DFT results

With LAK with a full core hole on r²SCAN geometries, we obtain for an O atom (neighbours Zn at 1.96 Å (which has 4 O), In at 2.09 Å (5 O), In at 2.13 Å (6 O), In at 2.40 Å (6 O)) in amorphous phase of In-Ga-Zn-O with 2:1:3 cation stoichiometry (defect-free, melt-quenched sample 6, broadened by 1 eV, energy scale aligned to the experimental peak of ZnO) (remark: not checked against measurements; a learned potential made the glass) a peak cross-section of the O K-edge absorption (1st of 2 peaks) of 0.75 Mb and a peak cross-section of the O K-edge absorption (2nd of 2 peaks) of 0.96 Mb.

With LAK on r²SCAN geometries, we obtain for a Zn atom (bonded to 4 O; 2.70 Å from the defect) at interstitial H (charge -1; as H on metal; nearest metals In at 1.9 Å, In at 2.0 Å, Zn at 2.7 Å, Ga at 2.9 Å and In at 3.4 Å) in amorphous phase of In-Ga-Zn-O with 3:1:1 cation stoichiometry (remark: such values missed their lab check; a learned potential made the glass; usually not the lowest form at this charge) a quadrupole coupling C_Q of ⁶⁷Zn of 26.9 MHz.

With RPBE//r²SCAN+rVV10, we obtain for the etch reaction InF3(s) + DME(g) → InF3(DME)(g) (DME = 1,2-dimethoxyethane) of InF₃ bulk phase (R-3c) (remark: only r2SCAN+rVV10 has a lab check's verdict) an overall reaction energy per atom removed of 1.07 eV.

With RPBE ΔSCF on r²SCAN+rVV10 geometries, we obtain for an I atom (bonded to 3 Co of the surface; one of 4 alike) of reacted SiI4 (split into Si (on Co) and 4 × I (on Co)) on bare (0001)-oriented cobalt surface (adsorption density 1.19 nm⁻²) (remark: not checked against measurements; other products may be lower) a core-level I 3d5/2 binding-energy shift (relative to I bonded to Si in gaseous SiI4, after adding the adsorbate-free surface's work function) of -2.11 eV.

With DFT-HSE06, we obtain for a substitutional N impurity at the O site (NO) in bixbyite In₂O₃ (N↑ − N↓ equivalent to 1 μB at q = 0 and 0 μB at q = -1) (remark: such barriers missed their lab check, and real ones can be far lower) a classical capture barrier from the configuration-coordinate curves (electron capture at charge 0) of 0.04 eV and a Marcus capture barrier (electron capture at charge 0) of 0.03 eV.

Calculations on the reaction SiCH3* → CH3* + Si* on Sc/Si-terminated ScSi(010) (axes c < a < b) with optB88-vdW//rev-vdW-DF2 (remark: the same calculation in rev-vdW-DF2 missed its lab check) yield an activation barrier from the adsorbed reactant of 0.53 eV.

Calculations on a surface C atom (bonded to H and 3 C; 0.1 Å above the adsorbate-free surface's top heavy atom) beside reacted EtSH (split into C2H5S (on C) and H (on C)) on (2×1)-reconstructed bare diamond(100) surface with unbuckled dimers (adsorption density 0.99 nm⁻²) with HSE06 ΔSCF on r²SCAN+rVV10 geometries (remark: its lab check passed, but had no case like this; other products may be lower) yield a core-level C 1s binding energy (from the vacuum level of the adsorbate-free surface, calibrated to one measured line) of 290.52 eV and a core-level C 1s binding-energy shift (relative to the substrate's own line) of -0.48 eV.

Calculations on Ru_i in amorphous ZrSiO₄ (charge state q = -1, lowest-energy site per supercell, averaged over supercells) with DFT-r2SCAN (remark: a learned potential made the glass) yield a Bader charge of Ru of 0.05 e and a net spin moment of 1 μB.

Calculations on a Ga atom (bonded to 4 O; 3.95 Å from the defect) at an O vacancy holding one H (charge +1; as H on metal; the missing O was bonded to 3 Ga; nearest metals Ga at 1.7 Å, Ga at 1.9 Å, Ga at 2.8 Å, Ga at 2.9 Å and Ga at 3.2 Å) in Ga₂O₃ (amorphous) with DFT-r2SCAN (remark: such values missed their lab check; a learned potential made the glass) yield a quadrupole coupling C_Q of ⁷¹Ga of 17.3 MHz and a field-gradient asymmetry η of 0.39.

Calculations on a Ga vacancy near the SiO₂ interface on both polar faces of GaN (depth 3.3 Å in GaN, interface 1 = Ga-polar (0001) GaN meeting SiO₂, 4 N nearest neighbours) with TASK (remark: one site in one model; a broken-symmetry spin state; the same calculation in HSE06 missed its lab check) yield an effective correlation energy U (charge 0) of 0.40 eV.

With DFT-r2SCAN, we obtain for polar orthorhombic (Pca21) ZrO₂ with Sc on 12.5% of the cation sites and compensating vacancies on 3.12% of the O sites ((001)-oriented film at 0% biaxial strain, single Zr₂₈Sc₄O₆₂ special quasirandom structure) (remark: not checked against measurements) a computed band gap (counting any defect levels) of 4.08 eV.

Calculations on the La-Ga pair (LaAl–GaAl) in alpha-Al₂O₃ (charge +1, spin 1/2, about C1 symmetry, nucleus: Al with 6 O at 1.85 to 1.98 Å, 1.87 Å from the atom with the most spin) with DFT-HSE06 yield a quadrupole coupling eQVzz/h of ²⁷Al of -2.10 MHz, a field-gradient asymmetry η of 0.66, a net spin on the atom (in its Voronoi cell) of -0.006 electrons, a net s spin on the atom (in its PAW sphere) of -0.002 electrons, a net p spin on the atom (in its PAW sphere) of -0.003 electrons and a net d spin on the atom (in its PAW sphere) of -0.001 electrons.

Calculations on the vacancy-Si pair (VO–SiZn) in ZnO (N↑ − N↓ equivalent to 1 μB at q = +3 and 0 μB at q = +2) with DFT-r2SCAN (remark: one charge is never the lowest (negative U); the pair isn't bound at some charges; from an extrapolated curve; such barriers missed their lab check, and real ones can be far lower) yield a classical capture barrier from the configuration-coordinate curves (electron capture at charge +3) of 0.02 eV.

With r²SCAN with semicore states, we obtain for a Zn atom (bonded to 4 O at 1.89 to 2.03 Å) in amorphous Ga-Zn-O with Ga:Zn = 1:2 (pristine structure from quench run 6) (remark: such values missed their lab check; a learned potential made the glass) a quadrupole coupling C_Q of ⁶⁷Zn of 19.4 MHz.

Calculations on Si on As's site next to interstitial Li in zinc-blende GaAs (F-43m) (charge 0, C3v symmetry, local vibrational mode: the 4th highest of 4, shared by the defect's Si and Li) with DFT-r2SCAN yield an isotope shift of the harmonic wavenumber (⁶Li in place of ⁷Li at the defect's Li) of 13.5 cm-1 and an isotope shift of the harmonic wavenumber (³⁰Si in place of ²⁸Si at the defect's Si) of -3.1 cm-1.

With r²SCAN+rVV10, we obtain for a bilayer of GaSe-type GaInS2 (S-In-Ga-S from the bottom) on HfSe2 in AbC BccB stacking (registry given bottom first, anions in caps, strained to a shared lattice constant a) (remark: not checked against measurements) a valence band maximum relative to the vacuum above (at Γ) of -5.505 eV, a share of the valence band maximum on layer 1 from the bottom of 100 %, a share of the valence band maximum on layer 2 from the bottom of 0.00 %, a conduction band minimum relative to the vacuum above (at M) of -4.653 eV, a share of the conduction band minimum on layer 1 from the bottom of 99 % and a share of the conduction band minimum on layer 2 from the bottom of 1 %.